Calculated properties

formula, space group, functional, lowest plasma frequency ωp along any direction [eV], highest Drude plasma frequency along any direction [eV], root-mean-square Fermi speed ⟨v_F²⟩^(1/2) [10⁵ m/s], resistivity–mean free path product [10⁻¹⁶ Ω m²], best-axis resistivity scaling figure of merit ρ0 × λ [10⁻¹⁶ Ω m²], resistivity–mean free path product along the least favorable axis [10⁻¹⁶ Ω m²]
NbW, Cmmm, r²SCAN, 6.27, 7.61, 7.51, 7.9, 6.8, 10.0
RaBaCu₄As₄, Cmmm, r²SCAN, 3.23, 4.58, 5.29, 15.8, 13.2, 24.8
PaRhGa2, Cmcm, r²SCAN, 1.38, 1.95, 2.54, 42.0, 34.7, 59.4
gamma′-Fe₄N, Pm-3m, GGA-PBE, 3.75, 3.75, 2.69, 11.0, 11.0, 11.0